Computed values

bare Ru(0001), reaction Mo(NtBu)2(NMe2)2 → C12H29MoN4* + H* (by C-H scission; Mo(NtBu)2(NMe2)2 = bis(tert-butylimido)bis(dimethylamido)molybdenum), 1.57 nm² cell
functional: r²SCAN+rVV10
remark: not checked against measurements
energy of the adsorbed products relative to the separated reactants, with surface annealing: -4.77 eV

clean Mo(110), reaction Mo(CO)6 → Mo(CO)5* + CO* at a full inhibitor layer of methanesulfonic acid (bound by MeSO3H → CH3SO3* + ½ H2; 5.9 per nm²), less one molecule per cell,, 1.54 nm² cell
functional: r²SCAN+rVV10
remark: not checked against measurements; the reference layer relaxed to a lower form
ΔE_r for forming the adsorbed products from the non-interacting reactants: 0.19 eV